DFT results

atomic Cl adsorbed on Ni-terminated δ-Ni2Si(100) (axes b < a < c) precovered with 11.5 H per nm², 1.05 nm² of surface per periodic cell by r²SCAN+rVV10//rev-vdW-DF2 (remark: the same calculation in rev-vdW-DF2 missed its lab check on clean surfaces; the layer rearranges into a higher form than its reference, and a lower one may exist) => surface binding energy of the adsorbate, Eb (negative if bound) -3.16 eV, coverage-induced change in adsorption energy from the clean surface (positive if weaker) 0.52 eV
zinc blende GaN co-doped with 12.5% Li and 25% Zr on the cation sites, fully relaxed Ga30Zr12Li6N48 supercell, one special quasi-random structure by r²SCAN+rVV10 => average Bader charge of Ga 1.61 e, average Bader charge of Li 0.88 e, average Bader charge of Zr 2.26 e, average Bader charge of N -1.69 e
reaction TiI4* → TiI3* + I* on Al-terminated γ-TiAl(110) precovered with 8.8 H per nm², 1.37 nm² of surface per periodic cell by RPBE//rev-vdW-DF2 (remark: DFT didn't follow the whole path) => energy barrier for the surface reaction from the adsorbed initial state 0.14 eV, Ea,app (from the gas-phase reactant) -1.40 eV
the gas-phase protolysis SnCl2 + CH3C(O)OH → Sn(CH3C(O)O)Cl + HCl by transition-state theory with Eckart tunneling on PW6B95-D3(BJ)//ωB97X-D3(BJ) (remark: the same calculation in ωB97M-V missed its lab check on rates) => base-10 logarithm of the limiting high-pressure rate constant k∞ in cm³ molecule⁻¹ s⁻¹ at 100 °C -15.2, base-10 logarithm of the limiting high-pressure rate constant k∞ in cm³ molecule⁻¹ s⁻¹ at 200 °C -15.1, base-10 logarithm of the limiting high-pressure rate constant k∞ in cm³ molecule⁻¹ s⁻¹ at 300 °C -14.9, base-10 logarithm of the limiting high-pressure rate constant k∞ in cm³ molecule⁻¹ s⁻¹ at 400 °C -14.8
bare amorphous Al2O3, one impact of a neutral 15 eV Ar atom, incident along the normal, on a line that passes 0.79 Å from O 0.6 Å below the top and 0.88 Å from Al 1.2 Å below the top, slab at 0 K, at the moment of the greatest force on the projectile by RPBE on r²SCAN geometries (remark: not checked against measurements; one trajectory, not a mean; a learned potential made the glass) => potential energy U, with U = 0 for the slab at rest and the projectile infinitely far away 9.81 eV
gaseous Hf(N(CH3)2)2(CH3)Cp by ωB97X-D3(BJ) => μ_tot 1.21 D
TaN [P-62m, hexagonal], vacancy-mediated migration of aluminum, substituting for Ta, as a complex with a vacant Ta site by optB86b-vdW on r²SCAN geometries (remark: not checked against measurements; may not be converged with the cell's size) => impurity–vacancy binding energy (positive if attractive) -0.36 eV
amorphous HfO2 surface at a coverage of 6.7 OH per nm², I atom (bonded to Hf of the surface; accepting an H bond from O) of reacted SiI4 (split into I3Si (on O) and I (on Hf)), coverage 0.84 × 10¹⁴ cm⁻² by r²SCAN ΔSCF on r²SCAN+rVV10 geometries (remark: its lab check passed, but had no case like this; one small patch, and a learned potential made the glass; other products may be lower) => EB(I 3d5/2) (adsorbate-free surface E_vac = 0, calibrated to one experimental line) 622.86 eV
beta-Ga2O3 [C2/m], Pd on Ga's site, charge -1, spin 1, on the Ga site with 6 O at a mean 2.00 Å, about Cs symmetry, nucleus: Ga with 6 O at 1.95 to 2.10 Å, 3.1 Å from the atom with the most spin, mean of 2 alike by DD-PBE0 on HSE06 geometries => ⁶⁹Ga quadrupole coupling constant 13.8 MHz, ∫(ρ↑ − ρ↓) dV over the atom's Voronoi cell -0.002 electrons
inward migration of fluorine at the Co/Si-terminated (110) surface of CoSi2, 4 F adatoms per cell (4.9 per nm²), the least tightly bound one going from its lowest-energy absorbed state up to 2.15 Å deep to the lowest-energy one 2.15–4.3 Å deep, the rest staying on the surface by BEEF-vdW on rescaled rev-vdW-DF2 geometries (remark: not checked against measurements; metastable, as a structure with a displaced host atom lies over 1 eV lower) => overall energy barrier without zero-point correction 0.51 eV
initially clean W(110) surface with F at a coverage of 4.7 × 10¹⁴ cm⁻², recoil ejection of W from the surface, 0 K, 0.85 nm² cell, one trajectory: W kicked outward along the normal with 11.67 eV, 10 W-W and 1 W-F bonds to the surface, 1.59 Å below the topmost atom by r²SCAN molecular dynamics => local magnetic moment in the atomic spheres of the W at 157.01 fs 4.33 Bohr magnetons, local magnetic moment in the atomic spheres of the W at 199.51 fs 4.39 Bohr magnetons, local magnetic moment in the atomic spheres of the W at 245.27 fs 4.50 Bohr magnetons
elementary step SiH2N(C(CH3)(NCH3))(CH3)* → SiH2* + Me-amd* on the (0001) surface of cobalt, Me-amd: N,N'-dimethylacetamidinate by optB88-vdW//rev-vdW-DF2 (remark: not checked against measurements) => reaction energy E_rxn, non-interacting separate adsorbates 0.05 eV
zinc-blende ZnS [F-43m], Si on S's site by DD-RSH-CAM => minimum Si–S interatomic distance in charge state +4 2.24 angstrom, Si displacement from the ideal lattice site, charge state +4 2.02 angstrom, minimum Si–S interatomic distance in charge state +2 2.27 angstrom, Si displacement from the ideal lattice site, charge state +2 1.47 angstrom, minimum Si–Zn interatomic distance in charge state +1 2.57 angstrom, Si displacement from the ideal lattice site, charge state +1 0.01 angstrom
SiO2(101) (α-cristobalite, 4.9 single silanols/nm²), band of the O-H stretch of weakly hydrogen-bonded OH bonded to Si (the lower in wavenumber of 2 such; 2 modes per cell) at the reacting site before the step O-H* + SiMe3Cl → O-SiMe2Cl* + CH4, cell covering 1.6 square nanometres by r²SCAN+rVV10 (remark: such values missed their lab check in r2SCAN+rVV10) => intensity-weighted mean harmonic frequency 3696 cm^-1, harmonic freq. (deuterated, H → D) 2692 cm^-1
rutile GeO2 [P42/mnm], Tc on Ge's site, charge 0, spin 3/2, about D2h symmetry, nucleus: O with 2 Ge at 1.86 to 1.89 Å and 1 Tc at 1.97 Å, 1.97 Å from the atom with the most spin, mean of 4 alike by hybrid DFT (HSE06) => Fermi contact hyperfine coupling a_iso of ¹⁷O 0.04 MHz, anisotropic part b of the ¹⁷O hyperfine interaction (A∥ = a_iso + 2b) -3.56 MHz, ¹⁷O quadrupole coupling constant 6.78 MHz, quadrupole asymmetry parameter 0.48, ∫(ρ↑ − ρ↓) dV over the atom's Voronoi cell 0.091 electrons, net p-electron spin within the atom's projector augmented-wave sphere 0.043 electrons
monoclinic ZrO2 [P21/c], interstitial C, net spin 0 μB at charge +2 and 1 μB at charge +1 by hybrid DFT (HSE06) (remark: one charge is never the lowest (negative U)) => mass-weighted structural difference ΔQ = (Σ mi ΔR_i²)^½ between charge states +2 and +1 2.24 amu^½ Å, maximum atomic displacement between charge states +2 and +1 0.17 angstrom
zinc-blende GaP [F-43m], Mg on Ga's site next to a vacancy of Ga, charge -2 by DFT (r2SCAN) => mean Bader charge on 2 Ga atoms at 4.2 Å from the defect centre 0.77 e, QTAIM charge of a single P atom 4.2 Å away from the defect centre -1.00 e, QTAIM charge of a single Ga atom 4.8 Å away from the defect centre 0.77 e, QTAIM charge of a single Ga atom 5.2 Å away from the defect centre 0.78 e
S/Si(100), coverage 6.8 S nm⁻², adsorbed on the clean p(2×2) buckled-dimer reconstruction, simulation cell with a 1.18 nm² cross-section parallel to the surface by r²SCAN+rVV10 (remark: a rebuilt layer, which a real surface needn't reach; this method missed its lab check on level shifts) => ΔV_vac relative to the unmodified surface, referenced to the bulk-like potential in the slab interior 0.58 eV
C-type Y2O3, calcium–nitrogen defect pair (Ca_{Y}–N_{O}), charge -1, spin 1/2, on the Y site with 6 O at a mean 2.28 Å, about C1 symmetry, nucleus: O with 3 Y at 2.21 to 2.27 Å and 1 Ca at 2.38 Å, 3.05 Å from the atom with the most spin by r²SCAN on HSE06 geometries => ¹⁷O quadrupole coupling constant -1.26 MHz, ∫(ρ↑ − ρ↓) dV over the atom's Voronoi cell 0.018 electrons
AlN(0001) surface with 3/4 of the topmost Al atoms terminated by OH and the remaining 1/4 by H2O, N atom (in C8H26HfN4; bonded to H, 2 C and Hf; donating an H bond to O; one of 2 alike) of reacted Hf(NMe2)4 (turned into C8H26HfN4 (with H2 from the slab, on O)), coverage 1.00 × 10¹⁴ cm⁻² by r²SCAN+rVV10 (remark: the slab has an unscreened polarization field; the surface is metastable, as it has a lower form; other products may be lower) => r(N-H) 1.08 angstrom, length of the shortest nitrogen–carbon bond 1.47 angstrom, max. N-C bond distance 1.48 angstrom, r(N-Hf) 2.21 angstrom, r(H···O) as hydrogen-bond donor 1.49 angstrom, vertical position with respect to the top non-H surface atom prior to adsorption 2.2 angstrom
luzonite Ga3AlAs4 [P-43m], vanadium (V, which isn't a vacancy) on Al's site, an ordered alloy, with the pure elements as reservoirs by r²SCAN with HSE06 band edges (remark: not checked against measurements) => E_form (EF at midgap) 1.09 eV, lowest-formation-energy charge state at midgap 0.00 e
bare (110) face of InP, reaction Ga(CH3)3(g) → Ga(CH3)2* + CH3* (dissociative adsorption; Ga(CH3)2 goes to the P atom and CH3 to the In atom) at two top atoms that face each other across a trough (bare In and bare P), calculated in a cell of 1.47 square nanometers by HSE06-D3(BJ)//r²SCAN+rVV10 (remark: r2SCAN+rVV10 missed its lab check on barriers) => reaction barrier with respect to the adsorbed initial state 0.07 eV, energy of the activated complex with the isolated reactants taken as zero -1.25 eV, activation barrier for the reverse reaction 0.03 eV, overall activation energy (maximum energy increase from any state to any later state) 0.07 eV
SiH(CH3)3* on Ru(0001) at an acac precoverage of 2.5 nm⁻², 1.59 nm² cell, acac: acetylacetonate by RPBE//rev-vdW-DF2 (remark: the same calculation in rev-vdW-DF2 missed its lab check on clean surfaces; it may split as it lands; the clean surface's cell may differ in width) => coverage-induced change in adsorption energy from the clean surface (positive if weaker) -0.28 eV
SiH3N(CH3)2 adsorbed on Si-terminated PtSi(011) (axes b < a < c) precovered with 15.8 Si per nm², 1.58 nm² of surface per periodic cell by r²SCAN+rVV10//rev-vdW-DF2 (remark: the same calculation in rev-vdW-DF2 missed its lab check on clean surfaces; the surface itself rearranges; the search may have missed a lower arrangement of the layer) => surface binding energy of the adsorbate, Eb (negative if bound) -1.16 eV, coverage-induced change in adsorption energy from the clean surface (positive if weaker) 0.46 eV